Calculated properties

Compound; Symmetry; Functional; Bulk elastic modulus [GPa]; experimental value
orthorhombic Na2SnS2; Pbcn, #60; r²SCAN+rVV10; 26; -
hexagonal V2AgN; P63/mmc, #194; r²SCAN; 156; -
L12 Pd3Sn; Pm-3m; r²SCAN; 167; -
NaDyCu6O8; Pm-3; r²SCAN+U; 164; -
NaCaMnO4; Cmcm; r²SCAN+U; 80; -
orthorhombic KVO3; Pbcm, #57; r²SCAN; 32; bulk modulus 84.7 GPa (single crystal, linear P-V fit, diamond-anvil single-crystal XRD)
calcium-ferrite-type CaGa2O4; Pnma, #62; r²SCAN+rVV10; 195; -
alpha-Cr2O3; -; r²SCAN+U; 233; bulk modulus 232.2 GPa (α-Al2O3 type (trigonal), single crystal, 293 K, isothermal, Hill average, ultrasonic pulse)
tetragonal Tc2Ge; I4/mmm, #139; r²SCAN; 267; -
Li3Sn4Se8; C2/m; r²SCAN+rVV10; 45; -
Hf8C3N2; R-3m; r²SCAN; 187; -
tetragonal Ag2BeGeSe4; I-4, #82; r²SCAN+rVV10; 62; -